{"formula": "hydroxylated α-Al2O3(0001) (15.3 bridging OH/nm²)", "case": "C atom (in a molecule with no bond to the surface; bonded to 3 H and N; one of 2 alike) of intact adsorbed SiMe3(NMe2), adsorbed at an areal density of 0.73/nm²", "xc": "HSE06 ΔSCF on r²SCAN+rVV10 geometries", "remark": "its lab check passed, but had no case like this", "EB(C 1s) (adsorbate-free surface E_vac = 0, calibrated to one experimental line) [eV]": 290.43}
{"formula": "β-Si3N4", "sg": "No. 176", "case": "C–Ge complex (CSi–GeSi), charge +1, spin 1/2, about C1 symmetry, nucleus: Si with 4 N at 1.73 Å, 1.73 Å from the atom with the most spin", "xc": "r²SCAN on HSE06 geometries", "N↑ − N↓ in the atom's Voronoi cell [electrons]": 0.004}
{"formula": "breakup of surface-bound SiBrCl2 into an adsorbed SiBrCl fragment and one chlorine adatom on the scandium/silicon-terminated (010) face of ScSi (c the shortest axis, b the longest)", "xc": "optB88-vdW//rev-vdW-DF2", "remark": "not checked against measurements", "reaction energy for separately adsorbed reactants and products [eV]": -1.26}
{"formula": "reaction Ir(MeCp)(cod)* → Ir(MeCp)* + cod* on Ir(211) precovered with 7.7 O per nm²", "case": "1.82 nm² cell, cod: 1,5-cyclooctadiene", "xc": "harmonic transition-state theory on r²SCAN+rVV10//rev-vdW-DF2", "remark": "the same calculation in rev-vdW-DF2 missed its lab check on clean surfaces' barriers; an adsorbed state may be short-lived; DFT didn't follow the whole path; may be too fast, as any rise to the separated fragments isn't counted", "log10 of the forward rate constant in s⁻¹ at 200 °C": 1.0, "log10 of the forward rate constant in s⁻¹ at 300 °C": 3.2, "log10 of the forward rate constant in s⁻¹ at 400 °C": 4.7}
{"formula": "AlH(CH3) adsorbed on the I-precovered (5.2 nm⁻²), Al/Sc-terminated Al3Sc(111) surface", "case": "simulation cell of 1.16 nm² in the surface plane", "xc": "rev-vdW-DF2", "shortest adsorbate-surface Al-Al bond length [angstrom]": 2.65, "minimum bond length from adsorbed-species aluminum to surface scandium [angstrom]": 3.20, "minimum bond length from adsorbed-species hydrogen to surface aluminum [angstrom]": 1.75, "internal Al-C bond length of the adsorbate [angstrom]": 1.96, "internal C-H bond length of the adsorbate [angstrom]": 1.10, "internal Al-H bond length of the adsorbate [angstrom]": 1.75}
{"formula": "HfZrO4", "sg": "Pc", "case": "W on Hf's site next to a vacancy of O, polar orthorhombic phase, Hf and Zr in alternate (001) planes, charge +3, spin 1/2, on the O site with 2 Hf and 2 Zr at a mean 2.19 Å, about C1 symmetry, nucleus: O with 1 W at 1.96 Å, 1 Hf at 2.07 Å and 1 Zr at 2.23 Å, 1.96 Å from the atom with the most spin", "xc": "hybrid DFT (HSE06)", "isotropic hyperfine parameter a for ¹⁷O [MHz]": 2.10, "uniaxial hyperfine constant b of the oxygen-17 nucleus (A∥ = a + 2b) [MHz]": -5.35, "¹⁷O quadrupolar coupling constant CQ [MHz]": -2.01, "EFG asymmetry parameter η": 0.45, "N↑ − N↓ in the atom's Voronoi cell [electrons]": 0.038, "atomic p spin population ρp (PAW sphere) [electrons]": 0.010}
{"formula": "oxygen-vacancy–sulfur complex near the interface of an amorphous HfO2 film on amorphous SiO2", "case": "0.3 Å deep in a-HfO2, measured from interface 1", "xc": "hybrid DFT (HSE06)", "remark": "one site in one model", "total spin magnetization in charge state +1 [μB]": 1, "nearest-neighbour distance of the S atom (S–Si), q = +1 [angstrom]": 2.125, "IAO-based partial atomic charge on S at total charge +1 [e]": -0.12, "largest local magnetic moment by Hirshfeld analysis, on S, charge state +1 [μB]": 0.74}
{"formula": "PdSi", "sg": "Pnma", "case": "free-standing 0.86 nm thick (010) film, 5 atomic layers", "xc": "PBEsol on rescaled r²SCAN geometries", "remark": "this method missed its lab check on elements' work functions", "work function [eV]": 4.74}
{"formula": "(2×1)-reconstructed Si(100) surface with one Si–OH and one Si–H per dimer, all Si–OH on the same side of the row", "case": "C atom (in C4H12O4Ti; bonded to 3 H and O; C-O 1.40 Å; one of 3 alike) of reacted Ti(OMe)4 (turned into C4H13O5Ti (with OH from the slab, on Si)), adsorbed at an areal density of 0.85/nm²", "xc": "PBEsol ΔSCF on r²SCAN+rVV10 geometries", "remark": "its lab check passed, but had no case like this; the surface is metastable, as it has a lower form; other products may be lower", "EB(C 1s) (adsorbate-free surface E_vac = 0, calibrated to one experimental line) [eV]": 291.27}
{"formula": "amorphous SiO2 with 1.4 free OH per nm²", "case": "etch step (*O)3Si(OH) + HF(g) + NH3(g) → (*O)3SiF + H2O(g) + NH3(g) (HF replacing OH, with NH3 as the proton's relay), at the Si that starts bonded to O at 1.62, O at 1.63, O at 1.65 and O at 1.66 Å, whose 1.62 Å bond breaks, 1.45 nm² cell", "xc": "r²SCAN+rVV10", "remark": "one patch of a glass that a learned potential made; one site of one small amorphous model; the surface is metastable, as it has a lower form", "highest occupied level of the slab relative to the vacuum level before reaction [eV]": -8.00, "vacuum-aligned LUMO level of the starting slab [eV]": -2.22, "vacuum-referenced energy of the slab's highest occupied state after reaction and desorption of any volatile product [eV]": -8.06, "slab LUMO energy vs. vacuum after reaction, with any gas-phase product removed [eV]": -2.29}
{"formula": "5-atom Sb cluster on the hydroxylated m-HfO2 (-111) surface, with terminal and bridging OH coverages of 2.3 and 2.3 nm⁻²", "case": "unreacted with the surface", "xc": "rev-vdW-DF2", "remark": "the same calculation in r2SCAN+rVV10 missed its lab check", "energy of the heaped or upright form relative to the flat-lying form [eV]": -1.62}
{"formula": "the reaction 3 WOF4(g) + 1/2 chd(g) → W(s) + 2 WF6(g) + 3 CO(g) + 2 H2(g)", "case": "chd: 1,3-cyclohexadiene", "xc": "CCSD(T) with measured sublimation enthalpies", "enthalpy of reaction at 298 K [eV]": 4.39}